{"formula": "GeNPr3", "sg": "Pm-3m", "xc": "r2SCAN, for the best-conducting or the mean polarisation", "remark": "above a zero of ε1 at 0.81 eV that is too damped to count", "energy ħω_pl of the lowest plasma resonance (highest-conductivity or mean polarisation) [eV]": 7.94}
{"formula": "L10-ordered GaMn", "case": "wavelength: 633, thickness: 10", "xc": "r2SCAN, for the best-conducting or the mean polarisation", "remark": "above a zero of ε1 at 3.60 eV that is too damped to count", "energy ħω_pl of the lowest plasma resonance (highest-conductivity or mean polarisation) [eV]": 16.64}